We ran r²SCAN on the Σ59 (553)[1-10] symmetric tilt grain boundary in rock-salt HfN (remark: a lower structure may exist; may depend on the cell's size) and found that its largest interstitial void radius, measured to the nearest nucleus is 2.22 Å.